{"formula": "Ta3Pd2 intermetallic", "sg": "I4/mmm", "xc": "DFT (r2SCAN)", "D(E) averaged from about 0.4 eV below to about 0.4 eV above EF [states/eV per atom]": 0.691}
{"formula": "Ca2Pt2Cd", "sg": "C2/m", "xc": "DFT (PBEsol)", "D(E) averaged from about 0.4 eV below to about 0.4 eV above EF [states/eV per atom]": 0.411}
{"formula": "TaNb2IrNi2 intermetallic", "sg": "I4/mmm", "xc": "DFT (PBEsol)", "D(E) averaged from about 0.4 eV below to about 0.4 eV above EF [states/eV per atom]": 0.921, "G_VRH [GPa]": 76.68, "aggregate Young's modulus Y (VRH) [GPa]": 207.2, "highest Γ-point phonon frequency of the simulation cell [cm⁻¹]": 246.2, "alloy formation enthalpy from the P4/mmm parent compounds Nb3IrNi2 and Ta3IrNi2 [meV per atom]": -1.488, "ν_VRH": 0.351}
{"formula": "EuNiZnAl2 intermetallic", "sg": "Fmm2", "xc": "r2SCAN+SOC", "D(E) averaged from about 0.4 eV below to about 0.4 eV above EF [states/eV per atom]": 1.331, "highest spin magnetic moment among all atomic sites [μ_B]": 6.376, "highest atom-resolved orbital moment mL in absolute value [μ_B]": 0.486}
{"formula": "TiIr4", "sg": "I4/m", "xc": "DFT (r2SCAN)", "D(E) averaged from about 0.4 eV below to about 0.4 eV above EF [states/eV per atom]": 0.650, "highest Γ-point phonon frequency of the simulation cell [cm⁻¹]": 261.9}
{"formula": "YSc2InN", "sg": "P4/mmm", "xc": "hybrid DFT (HSE06)", "D(E) averaged from about 0.4 eV below to about 0.4 eV above EF [states/eV per atom]": 0.404}
{"formula": "AlSnSeS", "sg": "Ima2", "xc": "TM", "D(E) averaged from about 0.4 eV below to about 0.4 eV above EF [states/eV per atom]": 0.298, "alloy formation enthalpy from the I4/mcm parent compounds AlSnS2 and AlSnSe2 [meV per atom]": -2.003}
{"formula": "Ta6Te3S", "sg": "Amm2", "xc": "r2SCAN+D3(BJ)", "D(E) averaged from about 0.4 eV below to about 0.4 eV above EF [states/eV per atom]": 0.530, "highest Γ-point phonon frequency of the simulation cell [cm⁻¹]": 305.5, "alloy formation enthalpy from the I4/mmm parent compounds Ta3Te2 and Ta3S2 [meV per atom]": 11.56}